First-principles data

compound & symmetry & system & functional & remark & result & measured \\
\hline
VZn3 & Pm-3m & - & PBE & - & density of states within about 0.2 eV of the Fermi energy 0.504 states/eV per atom; average band velocity magnitude at E_F 3.584 10⁵ m/s & - \\
AgCuPdSb & F-43m & on the lattice of AgCuPdAl & r2SCAN & - & density of states within about 0.2 eV of the Fermi energy 0.220 states/eV per atom; average band velocity magnitude at E_F 10.71 10⁵ m/s & - \\
Pt2Co2SiSn3 & Pm & - & PBEsol & - & density of states within about 0.2 eV of the Fermi energy 0.522 states/eV per atom & - \\
Fe2C & Pnnm & spins alternating (001) planes & MS2 & - & density of states within about 0.2 eV of the Fermi energy 0.396 states/eV per atom; largest single-site spin moment (m_max) 1.695 Bohr magnetons & - \\
TiMoRu2 & P4/mmm & on the lattice of TiTaRu2 & PBE & - & density of states within about 0.2 eV of the Fermi energy 0.886 states/eV per atom; average band velocity magnitude at E_F 3.329 10⁵ m/s & - \\
HfN & P63/mmc & +2.4% uniaxial strain along [0001] & PBEsol & - & density of states within about 0.2 eV of the Fermi energy 0.282 states/eV per atom; strain energy 10.17 meV/atom; uniaxial stress (+ tensile, − compressive) 11.74 GPa & - \\
HfWSe8 & P422 & - & revTPSS & - & density of states within about 0.2 eV of the Fermi energy 0.284 states/eV per atom & - \\
InBNP & P3m1 & - & rev-vdW-DF2 & - & density of states within about 0.2 eV of the Fermi energy 0.375 states/eV per atom & - \\
HfSi2 & Fddd & - & PBEsol & - & density of states within about 0.2 eV of the Fermi energy 0.305 states/eV per atom; G_VRH 111.2 GPa; Young's modulus E in the Hill approximation 266.6 GPa; Hill-averaged Poisson ratio 0.199; speed of sound (longitudinal, polycrystalline) 5.981 km/s; shear sound speed (polycrystalline) 3.666 km/s & - \\
IrCoGeSi & P21 & -0.75% uniaxial strain along [100] & LAK & doubtful & density of states within about 0.2 eV of the Fermi energy 0.208 states/eV per atom & - \\
Ge2SbGaTe5 & P3m1 & -0.5% biaxial strain in the (0001) plane & rev-vdW-DF2 & - & density of states within about 0.2 eV of the Fermi energy 0.303 states/eV per atom; strain energy 0.431 meV/atom; mean in-plane normal stress in the tension-positive convention -0.359 GPa & - \\
B2 GaNi & - & - & r2SCAN & - & density of states within about 0.2 eV of the Fermi energy 0.426 states/eV per atom; average band velocity magnitude at E_F 7.443 10⁵ m/s; polarization-averaged intraband plasma energy 7.168 eV; direction-averaged ρλ 7.387 10⁻¹⁶ Ω m² & - \\
FePd & Pm-3m & at 1.5 GPa & PBEsol & not the ground state & density of states within about 0.2 eV of the Fermi energy 1.423 states/eV per atom; average band velocity magnitude at E_F 2.782 10⁵ m/s; spin polarization around the Fermi energy -85.89 %; largest single-site spin moment (m_max) 3.040 Bohr magnetons & FePd (CuAuI type, P4/mmm) at ambient pressure: ordered moment = 2.85 μB (for Fe) \\
AuInSn2 & P4mm & +1.5% biaxial strain in the (001) plane & PBE & doubtful: the k-mesh, or the interpolation on it, may be too coarse & density of states within about 0.2 eV of the Fermi energy 0.426 states/eV per atom; average band velocity magnitude at E_F 8.366 10⁵ m/s & - \\
Na2ZnGe & Cmcm & +2.4% shear strain between [010] and [100] & PBE & doubtful & density of states within about 0.2 eV of the Fermi energy 0.084 states/eV per atom & - \\
Nb6AlSb & Pm-3 & - & PBEsol & - & density of states within about 0.2 eV of the Fermi energy 1.348 states/eV per atom & - \\
CoAl & P-6m2 & - & PBEsol & - & density of states within about 0.2 eV of the Fermi energy 0.663 states/eV per atom; average band velocity magnitude at E_F 4.413 10⁵ m/s; spin polarization around the Fermi energy -8.57 %; largest single-site spin moment (m_max) 0.582 Bohr magnetons & - \\
Y2CuO4 & I4/mmm & at 8 GPa & PBEsol & doubtful & density of states within about 0.2 eV of the Fermi energy 0.094 states/eV per atom & - \\
Zr3C2 & P63/mmc & - & PBE & - & density of states within about 0.2 eV of the Fermi energy 0.224 states/eV per atom & - \\
Co3GeSi2 & Cmmm & -1% biaxial strain in the (010) plane & vdW-DF & - & density of states within about 0.2 eV of the Fermi energy 0.820 states/eV per atom; spin polarization around the Fermi energy -42.34 %; largest single-site spin moment (m_max) 0.468 Bohr magnetons & - \\
potarite (PdHg) & P4/mmm & - & AM05 & - & density of states within about 0.2 eV of the Fermi energy 0.247 states/eV per atom; average band velocity magnitude at E_F 10.48 10⁵ m/s & - \\
face-centered cubic Ti & - & - & r2SCAN+D3(BJ)-ATM & - & density of states within about 0.2 eV of the Fermi energy 1.532 states/eV per atom; average band velocity magnitude at E_F 3.583 10⁵ m/s; total energy with respect to the body-centered cubic phase -63.06 meV/atom & - \\
La2Mn2I & P-6m2 & +3% shear strain between [1-100] and [0001] & LDA & doubtful: the cells may differ in a second way, such as a distortion that only some of them made, so their differences needn't come from the stated change & density of states within about 0.2 eV of the Fermi energy 0.644 states/eV per atom; strain energy -16.19 meV/atom; shear stress τ 1.015 GPa & - \\
LaNi2Si2 & I4/mmm & - & WC & - & density of states within about 0.2 eV of the Fermi energy 0.768 states/eV per atom & - \\